{"formula": "the reactant complex of the gas-phase insertion SiHCl3 + GeH2 → GeH2ClSiHCl2", "case": "singlet", "xc": "ωB97X-D3(BJ)", "Si-Cl distance (bond that the reaction breaks) [Å]": 2.06, "Si-Cl Mayer bond order (bond that the reaction breaks)": 1.05, "Si-Ge distance (bond that the reaction forms) [Å]": 3.58, "Si-Ge Mayer bond order (bond that the reaction forms)": 0.06, "Ge-Cl distance (bond that the reaction forms) [Å]": 2.69, "Ge-Cl Mayer bond order (bond that the reaction forms)": 0.26}
{"formula": "the transition state of the gas-phase insertion SiCl(CH3)3 + SiF2 → CH3Si(CH3)2SiClF2", "case": "singlet path", "xc": "ωB97X-D3(BJ)", "Si-Cl distance (breaking bond) [Å]": 2.42, "Si-Cl Mayer bond order (breaking bond)": 0.54, "Si-Si distance (forming bond) [Å]": 2.59, "Si-Si Mayer bond order (forming bond)": 0.64, "Si-Cl distance (forming bond) [Å]": 2.29, "Si-Cl Mayer bond order (forming bond)": 0.69}